DFT results

Formula	Symmetry	Case	Method	Remark	Result
freestanding 2H-MoS2 (monolayer, 2% biaxial tensile strain) with one adsorbed Au atom	-	-	r2SCAN+rVV10	such values missed their lab check	(+/0) thermodynamic transition level above the valence band edge 0.31 eV; (+/0) thermodynamic transition level below the conduction band edge 0.98 eV; (+1/0) transition level referenced to vacuum -5.71 eV; (0/−) thermodynamic transition level above the valence band edge 1.64 eV; (0/−) thermodynamic transition level below the conduction band edge -0.35 eV; (0/-1) transition level referenced to vacuum -4.37 eV
GaN	-	Al in an interstitial position	HSE06 hybrid DFT	a lower state may be missing; the host's gap may be too narrow; this method missed its lab check	(3+/+) thermodynamic transition level above the valence band edge 2.46 eV; (3+/+) thermodynamic transition level below the conduction band edge 0.76 eV
MgO	-	Au-for-Mg substitution	r2SCAN with HSE06 band edges	spin-orbit coupling matters here, and is left out; less sure for a partly filled d or f shell; the host's gap may be too narrow; this method missed its lab check	(2+/+) thermodynamic transition level above the valence band edge 1.42 eV; (2+/+) thermodynamic transition level below the conduction band edge 5.12 eV; (+/0) thermodynamic transition level above the valence band edge 2.61 eV; (+/0) thermodynamic transition level below the conduction band edge 3.93 eV; (0/−) thermodynamic transition level above the valence band edge 3.58 eV; (0/−) thermodynamic transition level below the conduction band edge 2.96 eV
aluminum adatom on free-standing single-layer 1T-ZrS2	-	-	dielectric-dependent range-separated hybrid r2SCAN	a shallow level, mostly set by the cell's size; depends on the cell's size; such values missed their lab check	(+/0) thermodynamic transition level above the valence band edge 2.18 eV; (+/0) thermodynamic transition level below the conduction band edge 0.67 eV; (+1/0) transition level referenced to vacuum -5.32 eV
ZrHfO4	No. 65	Ta in an interstitial position	HSE06 hybrid DFT	a lower state may be missing; spin-orbit coupling matters here, and is left out; less sure for a partly filled d or f shell; the host's gap may be too narrow; this method missed its lab check	(3+/+) thermodynamic transition level above the valence band edge 4.10 eV; (3+/+) thermodynamic transition level below the conduction band edge 1.22 eV; (+/0) thermodynamic transition level above the valence band edge 4.37 eV; (+/0) thermodynamic transition level below the conduction band edge 0.94 eV; (0/−) thermodynamic transition level above the valence band edge 4.68 eV; (0/−) thermodynamic transition level below the conduction band edge 0.64 eV
InGaZnO4	P2/m	Au on Ga's site, with its cations ordered, in its lowest form at each charge	DD-r2SCAN	not checked against measurements	(0/−) thermodynamic transition level above the valence band edge 2.99 eV; pressure coefficient of the (0/-1) transition level relative to the valence band maximum 12 meV/GPa; pressure coefficient of the (0/-1) transition level relative to the conduction band, as depth below the CBM 11 meV/GPa
2H-WSe2	P63/mmc	Pd on W's site	r2SCAN+rVV10 with HSE06 band edges	less sure for a partly filled d or f shell	(+/0) thermodynamic transition level above the valence band edge 0.24 eV; (+/0) thermodynamic transition level below the conduction band edge 1.26 eV; (0/−) thermodynamic transition level above the valence band edge 0.78 eV; (0/−) thermodynamic transition level below the conduction band edge 0.72 eV
an adatom of Al on free-standing monolayer 2H-MoTe2	-	-	r2SCAN+rVV10	such values missed their lab check	(+/0) thermodynamic transition level above the valence band edge 0.81 eV; (+/0) thermodynamic transition level below the conduction band edge 0.37 eV; (+1/0) transition level referenced to vacuum -4.27 eV; (0/−) thermodynamic transition level above the valence band edge 1.34 eV; (0/−) thermodynamic transition level below the conduction band edge -0.17 eV; (0/-1) transition level referenced to vacuum -3.73 eV
ScAl7N8	Cm	interstitial Ta, an ordered alloy	DD-RSH-CAM	a lower state may be missing; spin-orbit coupling matters here, and is left out; less sure for a partly filled d or f shell; this method missed its lab check	(+/0) thermodynamic transition level above the valence band edge 4.65 eV; (+/0) thermodynamic transition level below the conduction band edge 1.36 eV; (0/2−) thermodynamic transition level above the valence band edge 5.13 eV; (0/2−) thermodynamic transition level below the conduction band edge 0.88 eV
Al7BN8	No. 8	As in an interstitial position, ordered phase of the alloy	G0W0@r2SCAN + r2SCAN relaxation energies	a lower state may be missing; a charge may not be stable; the carriers may be the host's own; the host's gap may be too narrow; not converged with the cell's size; not checked against measurements	(2−/3−) thermodynamic transition level above the valence band edge 5.24 eV
AlAs	-	Si in an interstitial position	r2SCAN with HSE06 band edges	a lower state may be missing; a charge may not be stable	(2+/+) thermodynamic transition level above the valence band edge 1.25 eV; (2+/+) thermodynamic transition level below the conduction band edge 0.84 eV; (+/0) thermodynamic transition level above the valence band edge 1.34 eV; (+/0) thermodynamic transition level below the conduction band edge 0.75 eV; (0/−) thermodynamic transition level above the valence band edge 1.98 eV; (0/−) thermodynamic transition level below the conduction band edge 0.11 eV
tausonite (TiSrO3)	-	B-for-O substitution	DD-RSH-CAM	a charge may not be stable; an unsure finite-size correction	(5+/3−) thermodynamic transition level above the valence band edge 4.23 eV; (5+/3−) thermodynamic transition level below the conduction band edge 0.03 eV